Calculated properties

Calculations on ZnHf<sub>2</sub>Zr<sub>3</sub>Ta<sub>2</sub>O<sub>16</sub> (space group P-1) with r2SCAN meta-GGA yield a D<sub>calc</sub> of 8.36 g/cc and a cohesive energy of 7.22 eV atom⁻¹. With r2SCAN+rVV10, we obtain for Be5ZnAs2Se3 (space group C2221) a D<sub>calc</sub> of 4.46 g/cc, a formation energy with respect to competing phases of 33 meV atom⁻¹ and a cohesive energy of 3.78 eV atom⁻¹. With r2SCAN meta-GGA, we obtain for GaAl3O6 (space group P-1) a D<sub>calc</sub> of 4.27 g/cc, a formation energy with respect to competing phases of 12 meV atom⁻¹ and a cohesive energy of 6.06 eV atom⁻¹. Calculations on DyCdGa (space group P-62m) with r2SCAN meta-GGA yield a D<sub>calc</sub> of 8.76 g/cc, a formation energy with respect to competing phases of -36 meV atom⁻¹ and a D(E<sub>F</sub>) of 0.12 per eV per atom. Calculations on TiGe<sub>3</sub>Se<sub>6</sub> (space group R3) with r2SCAN+rVV10 yield a D<sub>calc</sub> of 5.09 g/cc and a cohesive energy of 3.85 eV atom⁻¹. Calculations on Ca<sub>2</sub>Au<sub>5</sub>Zn<sub>5</sub> (space group Pmmm) with r2SCAN meta-GGA yield a D<sub>calc</sub> of 10.31 g/cc, a formation energy with respect to competing phases of 17 meV atom⁻¹, a cohesive energy of 2.86 eV atom⁻¹ and a D(E<sub>F</sub>) of 0.39 per eV per atom. In the lab, RbNiF3 (6H, P63/mmc) shows a density of 4.74 g/cm³ (powder, X-ray density, X-ray diffraction). With r2SCAN+U, we obtain for cubic rubidium nickel fluoride (space group Pm-3m) a D<sub>calc</sub> of 4.92 g/cc and a formation energy with respect to competing phases of -18 meV atom⁻¹. With r2SCAN meta-GGA, we obtain for K<sub>2</sub>IrTaO<sub>6</sub> (space group Fm-3m) a D<sub>calc</sub> of 7.43 g/cc, a formation energy with respect to competing phases of 37 meV atom⁻¹, a cohesive energy of 5.42 eV atom⁻¹ and a D(E<sub>F</sub>) of 0.19 per eV per atom. With r2SCAN meta-GGA, we obtain for Sc<sub>3</sub>BiSb<sub>2</sub> (space group Cmcm) a D<sub>calc</sub> of 6.13 g/cc, a formation energy with respect to competing phases of 6 meV atom⁻¹, a cohesive energy of 4.27 eV atom⁻¹ and a D(E<sub>F</sub>) of 0.19 per eV per atom. With r2SCAN meta-GGA, we obtain for GaAlO<sub>3</sub> (space group Pna2<sub>1</sub>) a D<sub>calc</sub> of 5.04 g/cc, a formation energy with respect to competing phases of 21 meV atom⁻¹ and a cohesive energy of 5.67 eV atom⁻¹. With r2SCAN meta-GGA, we obtain for ZrPtSi (space group F-43m) a D<sub>calc</sub> of 9.17 g/cc, a formation energy with respect to competing phases of 94 meV atom⁻¹ and a cohesive energy of 6.49 eV atom⁻¹. Calculations on CuFe4AlS8 (space group R3m) with r2SCAN meta-GGA yield a D<sub>calc</sub> of 3.86 g/cc, a formation energy with respect to competing phases of 59 meV atom⁻¹, a cohesive energy of 4.17 eV atom⁻¹ and a D(E<sub>F</sub>) of 0.30 per eV per atom. With vdW-DF-cx, we obtain for Re<sub>2</sub>SeS<sub>3</sub> (space group P-1) a D<sub>calc</sub> of 8.04 g/cc and a formation energy with respect to competing phases of 3 meV atom⁻¹. Calculations on Cu<sub>2</sub>BeSiSe<sub>4</sub> (space group I-4) with DFT (PBEsol) yield a D<sub>calc</sub> of 5.17 g/cc and a formation energy with respect to competing phases of 4 meV atom⁻¹. Calculations on LiCu (space group P-6m2) with r2SCAN meta-GGA yield a D<sub>calc</sub> of 4.71 g/cc, a cohesive energy of 2.70 eV atom⁻¹ and a D(E<sub>F</sub>) of 0.322 per eV per atom. Calculations on AuBe<sub>2</sub> (space group Fd-3m) with r2SCAN meta-GGA yield a D<sub>calc</sub> of 10.86 g/cc, a formation energy with respect to competing phases of 9 meV atom⁻¹, a cohesive energy of 3.79 eV atom⁻¹ and a D(E<sub>F</sub>) of 0.12 per eV per atom. Calculations on triclinic GePO3N (space group P1) with r2SCAN meta-GGA yield a D<sub>calc</sub> of 3.26 g/cc, a formation energy with respect to competing phases of 86 meV atom⁻¹ and a cohesive energy of 4.97 eV atom⁻¹. Calculations on Li<sub>5</sub>MgB<sub>5</sub> (space group P-6m2) with r2SCAN meta-GGA yield a D<sub>calc</sub> of 1.68 g/cc, a cohesive energy of 3.81 eV atom⁻¹ and a D(E<sub>F</sub>) of 0.149 per eV per atom. With r2SCAN meta-GGA, we obtain for SrHg<sub>3</sub>Ti<sub>4</sub>O<sub>12</sub> (space group R-3) a D<sub>calc</sub> of 7.67 g/cc, a formation energy with respect to competing phases of 35 meV atom⁻¹ and a cohesive energy of 5.23 eV atom⁻¹. Calculations on ZrNb<sub>2</sub>Ge<sub>6</sub> (space group C222) with r2SCAN meta-GGA yield a D<sub>calc</sub> of 7.85 g/cc, a formation energy with respect to competing phases of 45 meV atom⁻¹, a cohesive energy of 5.05 eV atom⁻¹ and a D(E<sub>F</sub>) of 0.21 per eV per atom. Calculations on HoScHg (space group Pnma) with DFT (PBEsol) yield a D<sub>calc</sub> of 9.51 g/cc and a D(E<sub>F</sub>) of 0.40 per eV per atom. With DFT (PBEsol), we obtain for ScMgRuAu (space group F-43m) a D<sub>calc</sub> of 9.32 g/cc, a formation energy with respect to competing phases of 117 meV atom⁻¹ and a D(E<sub>F</sub>) of 0.26 per eV per atom. With DFT (PBEsol), we obtain for Tb<sub>2</sub>Al (space group I4/mcm) a D<sub>calc</sub> of 7.43 g/cc, a formation energy with respect to competing phases of 102 meV atom⁻¹ and a D(E<sub>F</sub>) of 1.14 per eV per atom. Calculations on NaAg<sub>7</sub>Ta<sub>8</sub>O<sub>24</sub> (space group R3) with r2SCAN meta-GGA yield a D<sub>calc</sub> of 8.97 g/cc, a formation energy with respect to competing phases of 1 meV atom⁻¹ and a cohesive energy of 6.14 eV atom⁻¹. When Al4SiO8 (mullite) is measured, the density is 3.08 g/cm³ (white fused mullite, 77.7% Al2O3). With r2SCAN meta-GGA, we obtain for Al4SiO8 (space group F-43m) a D<sub>calc</sub> of 3.66 g/cc, a formation energy with respect to competing phases of 326 meV atom⁻¹ and a cohesive energy of 6.13 eV atom⁻¹. When Ag2SiS3 (monoclinic, P21/c) is measured, the density is 4.3988 g/cm³ (calculated from X-ray cell). Calculations on Ag<sub>2</sub>SiS<sub>3</sub> (space group Imm2) with r2SCAN+rVV10 yield a D<sub>calc</sub> of 4.54 g/cc, a formation energy with respect to competing phases of 48 meV atom⁻¹ and a cohesive energy of 3.81 eV atom⁻¹. With r2SCAN meta-GGA, we obtain for BeAl2Ta2O9 (space group Cc) a D<sub>calc</sub> of 6.82 g/cc, a formation energy with respect to competing phases of 62 meV atom⁻¹ and a cohesive energy of 6.86 eV atom⁻¹. With r2SCAN+U, we obtain for Ca<sub>2</sub>AgNi<sub>2</sub>V<sub>2</sub>O<sub>8</sub>(AsO<sub>4</sub>) (space group Ibca) a D<sub>calc</sub> of 4.72 g/cc and a formation energy with respect to competing phases of 10 meV atom⁻¹. With vdW-DF-cx, we obtain for BiGeSbO6 (space group P312) a D<sub>calc</sub> of 7.18 g/cc and a formation energy with respect to competing phases of -4 meV atom⁻¹. With r2SCAN+rVV10, we obtain for Bi2SiTeO8 (space group P-1) a D<sub>calc</sub> of 8.41 g/cc, a formation energy with respect to competing phases of 82 meV atom⁻¹ and a cohesive energy of 4.63 eV atom⁻¹. With r2SCAN+rVV10, we obtain for Ca<sub>2</sub>(O<sub>2</sub>)Cl<sub>2</sub> (space group C2/m) a D<sub>calc</sub> of 2.59 g/cc, a formation energy with respect to competing phases of 64 meV atom⁻¹ and a cohesive energy of 4.60 eV atom⁻¹. Calculations on PaFeSb (space group F-43m) with r2SCAN meta-GGA yield a D<sub>calc</sub> of 10.63 g/cc, a formation energy with respect to competing phases of 91 meV atom⁻¹ and a cohesive energy of 4.85 eV atom⁻¹.